First-principles data

Q: What does r2SCAN+U give for Ba4Y2Cu6NiO15 (Cm)?
A: The ΔHf is -2.02 eV/atom.

Q: What does DFT-r2SCAN give for LaPd3Sb2 (C2/m)?
A: The 5d orbital population per La atom (occupied states) is 2.1, the centroid of the occupied La 5d PDOS (EF = 0) is -2.54 eV, the 4f orbital population per La atom (occupied states) is 0.2, the centroid of the occupied La 4f PDOS (EF = 0) is -1.82 eV, the 4d orbital population per Pd atom (occupied states) is 9.4 and the centroid of the occupied Pd 4d PDOS (EF = 0) is -3.13 eV.

Q: What does r2SCAN+U give for Fe7Si2O12 (C2/c)?
A: The hole effective mass at 23° from the normal to the bc plane is 2.2 m0, the effective mass of holes in a direction inclined at 3° to [10−1] is 5.1 m0 and the hole effective mass along [010] is 8.6 m0.

Task: estimate the r2SCAN+rVV10 result for C24H30Cl2N6Pd (P-1).
Answer: electron effective mass in a direction tilted 5 degrees from the a axis 26 m0

Q: What does DFT-r2SCAN give for AgCu2MnS4 (I-42m)?
A: The m(Ag) is -0.10 μ_B, the m(Cu) is -0.28 μ_B, the m(Mn) is 3.14 μ_B and the m(S) is -0.16 μ_B.

Q: What does DFT-r2SCAN give for NaPuMoO4(SO4) (I-4)?
A: The density of states effective mass for electrons is 2.3 m0, the effective DOS Nc (T = 300 K) is 8.7e+19 cm⁻³, the ΔE to next CB (same spin) is 0.23 eV, the separation between the spin-up and spin-down conduction band minima is 0.72 eV, the effective mass of holes is 38 m0 and the effective hole mass for density of states calculations is 17 m0.

Q: What does DFT-r2SCAN give for BaAg2CuV2O8 (P-1)?
A: The incompressibility is 76 GPa.

Task: estimate the DFT-r2SCAN result for D022 TaPd3 (I4/mmm).
Answer: unscreened plasma frequency 4.53 eV, RMS Fermi velocity 5.98 ×10⁵ m/s, figure of merit ρ0λ 15.0 ×10⁻¹⁶ Ω m², lowest Drude plasma frequency 4.02 eV, highest plasma frequency ωp in any direction 4.77 eV and ρλ product along the best axis 13.9 ×10⁻¹⁶ Ω m²

Task: estimate the DFT-r2SCAN result for LaYPd2In4 (Amm2).
Answer: unscreened plasma frequency 3.34 eV, RMS Fermi velocity 4.04 ×10⁵ m/s, figure of merit ρ0λ 19.9 ×10⁻¹⁶ Ω m², lowest Drude plasma frequency 2.84 eV, highest plasma frequency ωp in any direction 3.62 eV and ρλ product along the best axis 17.9 ×10⁻¹⁶ Ω m²

Task: estimate the DFT-r2SCAN result for Sc4Ni3Rh (Pmmm).
Answer: interband ε2 at 3 eV 10 and interband ε2 at 5 eV 11

Q: What does DFT-r2SCAN give for Y3TaPt12 (P4/mmm)?
A: The N(EF) with SOC is 0.47 per eV per atom and the atomisation energy per atom including spin-orbit effects is 6.05 eV/atom.

Task: estimate the DFT-r2SCAN result for TiV2Al2 (P4/mbm).
Answer: D(EF) 0.60 per eV per atom

Task: estimate the r2SCAN+rVV10 result for InCr2V2Te8 (Imm2).
Answer: 5s orbital population per In atom (occupied states) 1.1, centroid of the occupied In 5s PDOS (EF = 0) -6.60 eV, 5p orbital population per In atom (occupied states) 1.8, 3d orbital population per Cr atom (occupied states) 4.9, centroid of the occupied Cr 3d PDOS (EF = 0) -2.13 eV and 3d orbital population per V atom (occupied states) 3.8

Task: estimate the r2SCAN+rVV10 result for C7H9AuCl2N (C2/m).
Answer: average Bader charge of N -1.25 e, average Bader charge of H 0.06 e, average Bader charge of Au 0.60 e, average Bader charge of C 0.13 e and average Bader charge of Cl -0.42 e

Task: estimate the DFT-r2SCAN result for Sr5Ca2Mg (Pbam).
Answer: mean atomic volume 48.3 Å³/atom

Task: estimate the DFT-r2SCAN result for Ca3Y5Se8 (R-3m).
Answer: interband ε2 at 0.5 eV 25, interband ε2 at 0.75 eV 15, interband ε2 at 1 eV 5.1, interband ε2 at 1.25 eV 2.2, interband ε2 at 1.5 eV 1.4 and interband ε2 at 2 eV 1.3